First-principles data

Calculations on Mo6Ni16As7 in Fm-3m with DFT (r2SCAN) yield a magnetic moment per atom of 0.0 μ_B/atom.

With r²SCAN+rVV10, we obtain for Li₆NaRbSi₈O₂₀ in P1 a magnetic moment per atom of 0.0 μ_B/atom.

Calculations on HgCdSi2As4 in Pc with DFT (r2SCAN) yield a magnetic moment per atom of 0.0 μ_B/atom.

Calculations on NbLu₃O₇ in Cm with DFT (r2SCAN) yield a magnetic moment per atom of 0.0 μ_B/atom.